* La11Y12SbO24(O2)12 (Cm): r²SCAN computed bandgap 3.42 eV
* Nd8P4S3 (C2/m, #12): HSE06 (remark: 4f levels left out) computed bandgap 0.00 eV
* AgCuHgSnSe4 (I-4, #82): HSE06+D3 computed bandgap 0.43 eV
* La15BiGa16O48 (R32, #155): HSE06 computed bandgap 5.13 eV
* ZnBeSi2N4 (Pc, #7): an optimally tuned hybrid with spin-orbit coupling computed bandgap 6.70 eV
* Sm3TmO6 (R-3, #148): r²SCAN+rVV10 (remark: 4f levels left out) computed bandgap 4.57 eV
* β-MoSi2 (P6222): HSE06 computed bandgap 0.54 eV
* TiPt5Ga (P4/mmm): r²SCAN computed bandgap 0.00 eV
* Sr3WO6 (P2_1/c, #14), without spin polarization: r²SCANh computed bandgap 4.43 eV
* KGd(CO3)2 (Pmc2_1, #26): HSE06 computed bandgap 5.53 eV
* ZnAl4As4Se (R3m, #160): HSE06 computed bandgap 2.14 eV
* Na2Cr2O7 (P-1, #2): HSE06 computed bandgap 4.02 eV
* Mg2HgSe3 (Cc, #9): HSE06 computed bandgap 2.15 eV
* orthorhombic HoRhO3: HSE06 (remark: 4f levels left out) computed bandgap 2.69 eV
* AgMg2InSe4 (Pmn2_1, #31): HSE06 computed bandgap 2.26 eV
* (H3O)4HfIrF12 (P-1, #2): HSE06 computed bandgap 2.36 eV